Computed values

formula, space group, theory, result
orthorhombic CsBaVF6, Imma, r2SCAN+U shifted to the HSE06 gap, refractive index along the a axis at 589 nm 1.47; refractive index n_b at 589 nm 1.51; n_c(589 nm) 1.51
Y4Ir3Ga16, P4/mmm, r2SCAN, computed bandgap 0.0 eV
Zr3S, Cmcm, r2SCAN, real part ε_1 of the complex permittivity for 633 nm light 0.44; ε_2 at 633 nm 25
hexagonal Sr2Pt6Ge3, P-62m, r2SCAN, ρλ along the worst axis 25.9 ×10⁻¹⁶ Ω m²
Ni(PF6)2, P-1, r2SCAN+U+rVV10, Pugh's ratio B/G 1.45; longitudinal sound velocity v_L 4.10 km s⁻¹; transverse acoustic velocity 2.46 km s⁻¹; average elastic wave velocity v_m 2.72 km s⁻¹; characteristic Debye temperature Θ 367 K; minimal lattice thermal conductivity (k_min) 1.0 W/m·K
hexagonal ZrCr3Ge2, P63/mmc, r2SCAN, "ε″ (interband, 0.5 eV) 27; ε″ (interband, 0.75 eV) 27; ε″ (interband, 1 eV) 35; ε″ (interband, 1.25 eV) 32; ε″ (interband, 1.5 eV) 28; ε″ (interband, 2 eV) 25"
Al5As2PSe3, Pmm2, r2SCAN, "a-axis hole mass m_h,a 0.39 m_0; m*_h,∥c 4.4 m_0"
monoclinic ZrTiSe3, C2/m, r2SCAN, ⟨μ_spin(Ti)⟩ including induced moments 1.08 μ_B
orthorhombic Sr2CuUS5, Cmc21, r2SCAN, energy above the hull (EAH) 0.0 meV/atom; E_coh 4.87 eV per atom; mass density 4.97 g/cm3; heat of formation with spin-orbit effects included -1.800 eV per atom
monoclinic Na3U2VSe6, C2/m, r2SCAN shifted to the HSE06 gap, computed absorption threshold measured from the band-gap energy 0.24 eV; photon energy at which the direct absorption coefficient reaches 10 μm⁻¹ 0.98 eV; 589 nm absorption coefficient due to k-conserving transitions 6.8 per μm; photovoltaic efficiency limit of a 0.5 μm film from direct optical transitions 20.0 %
orthorhombic La3Rh2Ag2Si4, Immm, r2SCAN, CIE 1976 lightness 72; a* (CIELAB colour) -1; b* (CIELAB color) 1; chroma C* 2
CaZnGa, C2/m, r2SCAN, density of states at the Fermi energy 0.38 per eV per atom
La5AsS4, I4/mmm, r2SCAN+rVV10, CIE 1976 lightness 48; a* (CIELAB colour) 10; b* (CIELAB color) -9; chroma C* 13
tetragonal EuIr4In2Ge4, I-42m, HSE06, computed direct gap E_g^dir 0.81 eV
RhSbS3, Pnma, r2SCAN shifted to the HSE06 gap, long-wavelength refractive index 3.65; ion-clamped dielectric constant 13.3; refractive index at 589 nm 5.14; birefringence Δn at long wavelengths 0.201; birefringence Δn at 589 nm 0.776; photon energy at which the direct absorption coefficient reaches 1 μm⁻¹ 1.87 eV
rhombohedral Ba2CmTaO6, R-3, r2SCAN, E(VB) − E(VB−1) in the spin channel of the valence-band maximum 0.00 eV
tetragonal PbHg2F8, I-42m, r2SCAN shifted to the HSE06 gap, ordinary refractive index at 589 nm 1.87; n_c(589 nm) 1.88
orthorhombic NdAuAl, Pnma, r2SCAN, volume-normalized absorption cross section of a small nanosphere in water (400–700 nm) 21 μm²/μm³; volume-normalized absorption cross section of a small nanosphere in water (700–1350 nm) 5.7 μm²/μm³
monoclinic C14H15NO7, P21, r2SCAN+rVV10, m_h* (∥ b) 18 m_0; m_h* at 25° from [101] 24 m_0; m_h* at 18° from [10−1] 47 m_0
orthorhombic Y3Pd4Si4, Immm, r2SCAN, avg. Bader vol. (Y) 15.3 Å3; avg. Bader vol. (Pd) 21.6 Å3; avg. Bader vol. (Si) 17.9 Å3
Ra2ScTaO6, Fm-3m, r2SCAN, principal component of the electric field gradient at the radium site 0.00 ×10²¹ V/m²; principal component of the electric field gradient at the scandium site 0.00 ×10²¹ V/m²; principal component of the electric field gradient at the tantalum site 0.00 ×10²¹ V/m²; principal component of the electric field gradient at the oxygen site 1.39 ×10²¹ V/m²; quadrupole asymmetry parameter for oxygen 0.00; absolute value of eQV_zz/h at the oxygen nucleus 0.860 MHz
Dy-BTC (C9H3DyO6), -, r2SCAN+rVV10, electron effective mass in the ab plane 19 m_0; electron effective mass along c 8.9 m_0
hexagonal RaSi4O9, P-6c2, HSE06, computed bandgap 6.1 eV
monoclinic RbMnF4·H2O, C2/c, HSE06, computed direct gap E_g^dir 3.80 eV